| formula | system | method | remark | result |
|---|---|---|---|---|
| aqueous cleavage of the Si-H bond of Si(OSiH3)3-H (a cluster model of silicon's native oxide) by water (helped by H3PO4) | 3 further explicit waters, etchant at 1 mol/L, associative path | ωB97M-V/SMD//B3LYP-D4 | this method missed its lab check; in ωB97M-V/SMD it lies below a neighboring minimum, so is no barrier from that side | Gibbs free energy of the first transition state (Si-O bond formation) relative to the separated reactants at 25 °C 68.8 kJ/mol |
| Ge–Sn bond oxidation by peracetic acid in water (GeF3–SnH3 cluster model of GeSn) | 3 further explicit waters, etchant at 1 mol/L, multistep oxidation | ωB97M-V/SMD//B3LYP-D4 | this method missed its lab check; no saddle was found, so a constrained structure stands in for it | Gibbs free energy of the first transition state (Sn-O bond formation) relative to the separated reactants at 25 °C 40.7 kJ/mol |
| water-induced Si–Si bond scission in the Si(OH)3-SiH3 cluster model of silicon in aqueous solution | 6 further explicit waters, in pure water, associative path | LC-ωPBE-D3(BJ)/SMD//B3LYP-D4 | this method missed its lab check; in ωB97M-V/SMD it lies below a neighboring minimum, so is no barrier from that side | Gibbs free energy of the first transition state (Si-O bond formation and H transfer) relative to the separated reactants at 25 °C 70.9 kJ/mol |
| reaction of OH⁻ with GeH(GeH3)2-H (a germanium cluster model) in water that breaks the Ge–H bond | 3 further explicit waters, etchant at 1 mol/L, direct path with no adduct | DLPNO-CCSD(T)/CBS//B3LYP-D4 plus ωB97M-V/SMD solvation | this method missed its lab check; no saddle was found, so a constrained structure stands in for it | free energy of TS1 (forming Ge-O, breaking Ge-H) relative to isolated reactants at 25 °C 135.6 kJ/mol |
| breaking of the Ge-O bond in a cluster model of GeO2, GeF3-OGe(OH)3, on reaction with H3PO4 in the aqueous phase | 3 further explicit waters, etchant at 1 mol/L, associative path | ωB97M-V/C-PCM//B3LYP-D4 | this method missed its lab check; no saddle was found, so a constrained structure stands in for it; in ωB97M-V/SMD it lies below a neighboring minimum, so is no barrier from that side | Gibbs free energy of the first transition state (Ge-O bond formation and H transfer) relative to the separated reactants at 25 °C 15.8 kJ/mol |
| Ge-Ge bond cleavage by F⁻ in the germanium cluster model GeH2(OH)-GeH3 in water | 3 further explicit waters, etchant at 1 mol/L, associative path | LC-ωPBE-D3(BJ)/SMD//B3LYP-D4 | this method missed its lab check; no saddle was found, so a constrained structure stands in for it | Gibbs free energy of the first transition state (Ge-F bond formation) relative to the separated reactants at 25 °C 101.7 kJ/mol |
| reaction of GeH3-OH with the HF2⁻ ion in water that breaks the Ge-O bond | 3 further explicit waters, etchant at 1 mol/L, associative path | LC-ωPBE-D3(BJ)/SMD//B3LYP-D4 | this method missed its lab check; no saddle was found, so a constrained structure stands in for it | Gibbs free energy of the first transition state (Ge-F bond formation and H transfer) relative to the separated reactants at 25 °C 56.3 kJ/mol; Gibbs free energy of TS2 (Ge–O bond cleavage) relative to the separated reactants at 25 °C 31.4 kJ/mol |
| breaking of the Ge-O bond in a cluster model of GeO2, GeF3-OGe(OH)3, on reaction with HF in the aqueous phase | 3 further explicit waters, etchant at 1 mol/L, associative path | r²SCAN-D4/SMD//B3LYP-D4 | this method missed its lab check; no saddle was found, so a constrained structure stands in for it; in ωB97M-V/SMD it lies below a neighboring minimum, so is no barrier from that side | Gibbs free energy of the first transition state (Ge-F bond formation and H transfer) relative to the separated reactants at 25 °C 10.4 kJ/mol |
| breaking of the Si-Ge bond in a cluster model of SiGe, SiH2(GeH3)-GeH3, on reaction with NH3 in the aqueous phase | 3 further explicit waters, etchant at 1 mol/L, direct path with no adduct | LC-ωPBE-D3(BJ)/SMD//B3LYP-D4 | this method missed its lab check; no saddle was found, so a constrained structure stands in for it | free energy of TS1 (forming Si-N, breaking Si-Ge) relative to isolated reactants at 25 °C 134.7 kJ/mol |
| the aqueous cleavage of the Ge-Si bond of GeH(SiH3)F-SiH3 (a cluster model of SiGe) by water | 3 further explicit waters, in pure water, associative path | ωB97M-V/C-PCM//B3LYP-D4 | this method missed its lab check; no saddle was found, so a constrained structure stands in for it | Gibbs free energy of the first transition state (Ge-O bond formation) relative to the separated reactants at 25 °C 28.5 kJ/mol |
| H3O⁺-promoted hydrolysis of the Si–O bond in the Ga silicate model cluster Si(OH)3-OGa(OH)2(H2O) in water | 3 further explicit waters, etchant at 1 mol/L, associative path | r²SCAN-D4/SMD//B3LYP-D4 | this method missed its lab check; in ωB97M-V/SMD it lies below a neighboring minimum, so is no barrier from that side; includes the metal's uptake of water; the metal may hold too few waters; forms with a further bridge, which can be much lower, were left out | Gibbs free energy of the first transition state (Si-O bond formation) relative to the separated reactants at 25 °C 44.2 kJ/mol |
| aqueous-phase oxidation of Ge(SiH3)3-SiH3 (a cluster representing SiGe) at the Ge-Si bond by the HO2⁻ ion | 3 further explicit waters, etchant at 1 mol/L, multistep oxidation | ωB97M-V/SMD//B3LYP-D4 | this method missed its lab check; the vibrations don't confirm a saddle | Gibbs free energy of the first transition state (Si-O bond formation) relative to the separated reactants at 25 °C 33.8 kJ/mol |
| Si–Si oxidation in SiH(OH)2–SiH3 (Si cluster model) by CH3COOOH(aq) | 3 further explicit waters, etchant at 1 mol/L, multistep oxidation | PBE0-D3(BJ)/SMD//B3LYP-D4 | this method missed its lab check; in ωB97M-V/SMD it lies below a neighboring minimum, so is no barrier from that side | Gibbs free energy of the first transition state (Si-O bond formation and H transfer) relative to the separated reactants at 25 °C 57.3 kJ/mol |
| OH⁻-induced Si–H bond rupture in Si(SiH3)2F-H (a molecular model of silicon) in aqueous media | 3 further explicit waters, etchant at 1 mol/L, associative path | r²SCAN-D4/SMD//B3LYP-D4 | this method missed its lab check; in ωB97M-V/SMD it lies below a neighboring minimum, so is no barrier from that side | relative Gibbs free energy of TS1 (Si-O bond forming and 2 H transfers, 25 °C, separated reactants set to zero) 26.4 kJ/mol |
| Ge–Si oxidation by H2O2(aq) in SiGe modeled as the GeH(GeH3)(SiH3)-SiH3 cluster | 3 further explicit waters, etchant at 1 mol/L, multistep oxidation | ωB97M-V/C-PCM//B3LYP-D4 | this method missed its lab check; no saddle was found, so a constrained structure stands in for it | Gibbs energy of the first transition state relative to the separated reactants (Si-O forms, Ge-Si breaks and 2 H transfers, 25 °C) 119.0 kJ/mol |
| aqueous cleavage of the Si-O bond of Si(CH2NH2)(OH)2-OSiH3 (a cluster model of a low-k film or a silane's monolayer) by acid hydrolysis with H3O⁺ | 3 further explicit waters, etchant at 1 mol/L, associative path | ωB97M-V/SMD//B3LYP-D4 | this method missed its lab check; in ωB97M-V/SMD it lies below a neighboring minimum, so is no barrier from that side | relative Gibbs free energy of TS1 (Si-O bond forming and 2 H transfers, 25 °C, separated reactants set to zero) 5.3 kJ/mol; ΔG(separated reactants → TS2) for Si–O bond cleavage with transfer of hydrogen at 25 °C 7.5 kJ/mol |
| aqueous Ge–O bond hydrolysis in the SiGe oxide cluster model GeF3-OSiH3 | 3 further explicit waters, in pure water, associative path | ωB97M-V/C-PCM//B3LYP-D4 | this method missed its lab check; no saddle was found, so a constrained structure stands in for it | Gibbs free energy of the first transition state (Ge-O bond formation) relative to the separated reactants at 25 °C 27.1 kJ/mol |
| the aqueous cleavage of the Si-O bond of Si(OSi(OH)3)2F-OSi(OH)3 (a cluster model of SiO2) by F⁻ | 3 further explicit waters, etchant at 1 mol/L, associative path | ωB97M-V/SMD//B3LYP-D4 | this method missed its lab check; in ωB97M-V/SMD it lies below a neighboring minimum, so is no barrier from that side | Gibbs free energy of the first transition state (Si-F bond formation) relative to the separated reactants at 25 °C 12.8 kJ/mol |
| Ga-O cleavage by HCl(aq) in a model of Ga silicate (cluster: [Ga(OH)3-OSi(OH)3]⁻) | 3 further explicit waters, etchant at 1 mol/L, its parts already together, a path on which the metal first binds the new group | PBE0-D3(BJ)/SMD//B3LYP-D4 | this method missed its lab check; the vibrations don't confirm a saddle; includes the metal's uptake of water; the metal may hold too few waters; forms with a further bridge, which can be much lower, were left out | Gibbs free energy of the first transition state (Ga-Cl bond formation) relative to the separated reactants at 25 °C -19.9 kJ/mol |
| aqueous cleavage of the Si-O bond of Si(OH)3-OH by water (helped by H3PO4) | 3 further explicit waters, etchant at 1 mol/L, associative path | ωB97M-V/SMD//B3LYP-D4 | this method missed its lab check; in ωB97M-V/SMD it lies below a neighboring minimum, so is no barrier from that side | relative Gibbs free energy of TS1 (Si-O bond forming and 2 H transfers, 25 °C, separated reactants set to zero) 77.7 kJ/mol; free energy of the hydrogen-transfer transition state TS2 with respect to the isolated reactants at 25 °C 76.3 kJ/mol; ΔG(TS3, Si–O cleavage) vs. separated reactants at 25 °C 66.4 kJ/mol |
| rupture of the Ge–H bond of the Ge model cluster GeH(GeH3)F–H by HF(aq) | 3 further explicit waters, etchant at 1 mol/L, associative path | ωB97M-V/C-PCM//B3LYP-D4 | this method missed its lab check; in ωB97M-V/SMD it lies below a neighboring minimum, so is no barrier from that side | relative Gibbs free energy of TS1 (Ge-F bond forming and 2 H transfers, 25 °C, separated reactants set to zero) 52.5 kJ/mol |
| wet-etch step in which liquid water breaks the Si-H bond of the silicon model cluster Si(SiH3)3-H | 3 further explicit waters, in pure water, associative path | r²SCAN-D4/SMD//B3LYP-D4 | this method missed its lab check; in ωB97M-V/SMD it lies below a neighboring minimum, so is no barrier from that side | relative Gibbs free energy of TS1 (Si-O bond forming and 2 H transfers, 25 °C, separated reactants set to zero) 108.3 kJ/mol |
| aqueous cleavage of the Si-Si bond of Si(OSiH3)(SiH3)(OH)-SiH3 (a cluster model of silicon with oxygen) by water | 3 further explicit waters, in pure water, associative path | PBE0-D3(BJ)/SMD//B3LYP-D4 | this method missed its lab check; in ωB97M-V/SMD it lies below a neighboring minimum, so is no barrier from that side | relative Gibbs free energy of TS1 (Si-O bond forming and 2 H transfers, 25 °C, separated reactants set to zero) 74.9 kJ/mol; free energy of the H-transfer transition state TS3 relative to the isolated reactants at 25 °C 64.7 kJ/mol |
| neutral aqueous hydrolysis of Si(OSiH3)(OH)2–OSiH3 (a cluster mimicking SiO2) at the Si–O bond | 3 further explicit waters, in pure water, associative path | r²SCAN-D4/SMD//B3LYP-D4 | this method missed its lab check; in ωB97M-V/SMD it lies below a neighboring minimum, so is no barrier from that side | Gibbs free energy of the first transition state (Si-O bond formation) relative to the separated reactants at 25 °C 49.2 kJ/mol; relative Gibbs energy of TS2 (2 H transfers, 25 °C, separated reactants = 0) 68.7 kJ/mol; free energy of the H-transfer transition state TS3 relative to the isolated reactants at 25 °C 66.1 kJ/mol; ΔG(isolated reactants → Si–O cleavage TS4) at 25 °C 74.9 kJ/mol |
| aqueous oxidation of the Si-H bond of Si(AsH2)(SiH3)(OH)-H (a cluster model of silicon with arsenic) by H2O2 | 3 further explicit waters, etchant at 1 mol/L, multistep oxidation | LC-ωPBE-D3(BJ)/SMD//B3LYP-D4 | this method missed its lab check; in ωB97M-V/SMD it lies below a neighboring minimum, so is no barrier from that side | Gibbs free energy of the first transition state (Si-O bond formation and H transfer) relative to the separated reactants at 25 °C 68.2 kJ/mol |
| cleavage of the Ge–Si bond by aqueous F⁻ in the GeH3-SiH3 cluster model of SiGe | 3 further explicit waters, etchant at 1 mol/L, direct path with no adduct | ωB97M-V/C-PCM//B3LYP-D4 | this method missed its lab check; no saddle was found, so a constrained structure stands in for it; in ωB97M-V/SMD it lies below a neighboring minimum, so is no barrier from that side | free energy of TS1 (forming Ge-F, breaking Ge-Si) relative to isolated reactants at 25 °C 154.7 kJ/mol; G_rel(TS2) at 25 °C (Ge–O bond making, isolated reactants = 0) 159.3 kJ/mol |
| oxidation of the SiGe model compound Ge(SiH3)F2–H at the Ge–H bond with HO2⁻ in aqueous solution | 3 further explicit waters, etchant at 1 mol/L, multistep oxidation | r²SCAN-D4/SMD//B3LYP-D4 | this method missed its lab check; no saddle was found, so a constrained structure stands in for it | Gibbs free energy of the first transition state (Ge-O bond formation) relative to the separated reactants at 25 °C 11.9 kJ/mol |
| the aqueous cleavage of the Si-O bond of SiH3-OSiH3 (a cluster model of hydrogen silsesquioxane) by HF with H3O⁺ | 3 further explicit waters, etchant at 1 mol/L, its parts already together, associative path | DLPNO-CCSD(T)/CBS//B3LYP-D4 plus ωB97M-V/SMD solvation | this method missed its lab check; in ωB97M-V/SMD it lies below a neighboring minimum, so is no barrier from that side | relative Gibbs free energy of TS1 (Si-F bond forming and 2 H transfers, 25 °C, separated reactants set to zero) 62.2 kJ/mol; free energy of the hydrogen-transfer transition state TS2 with respect to the isolated reactants at 25 °C 54.9 kJ/mol |
| the aqueous cleavage of the Si-Si bond of Si(OSiH3)2(SiH3)-SiH3 (a cluster model of silicon under its native oxide) by F⁻ | 3 further explicit waters, etchant at 1 mol/L, associative path | r²SCAN-D4/SMD//B3LYP-D4 | this method missed its lab check; no saddle was found, so a constrained structure stands in for it | Gibbs free energy of the first transition state (Si-F bond formation) relative to the separated reactants at 25 °C 70.7 kJ/mol |
| Si-O bond breaking by H2O, with assistance from H3PO4, in the water-solvated SiF3-OSi(OH)2F cluster model of SiO2 | 3 further explicit waters, etchant at 1 mol/L, associative path | PBE0-D3(BJ)/SMD//B3LYP-D4 | this method missed its lab check; no saddle was found, so a constrained structure stands in for it | Gibbs free energy of the first transition state (Si-O bond formation) relative to the separated reactants at 25 °C 30.3 kJ/mol |
| H3PO4-induced Si–Si bond scission in the silicon model cluster Si(OH)3–SiH3 in the aqueous phase | 3 further explicit waters, etchant at 1 mol/L, associative path | ωB97M-V/SMD//B3LYP-D4 | this method missed its lab check; in ωB97M-V/SMD it lies below a neighboring minimum, so is no barrier from that side; the vibrations don't confirm a saddle | Gibbs free energy of the first transition state (Si-O bond formation) relative to the separated reactants at 25 °C 53.4 kJ/mol |
| aqueous oxidation of the Si-Si bond of Si(OH)-Si at a corner of a ten-atom cage cut from silicon and capped with H, as on a (111) face (a cluster model of silicon) by H2O2 | 3 further explicit waters, etchant at 1 mol/L, multistep oxidation | PBE0-D3(BJ)/SMD//B3LYP-D4 | this method missed its lab check; in ωB97M-V/SMD it lies below a neighboring minimum, so is no barrier from that side | Gibbs free energy of the first transition state (Si-O bond formation and H transfer) relative to the separated reactants at 25 °C 77.9 kJ/mol |